Simulation summary

| formula | symmetry | theory | remark | mixing energy relative to TlInClBr and TlInIBr in the P4mm structure [meV per atom] |
|---|---|---|---|---|
| tetragonal ordered TlInI0.75Cl0.25Br | No. 107 | MACE-MPA-0 (machine-learned potential) | doubtful: the cell and its end members may not have kept one structure | 5.474 |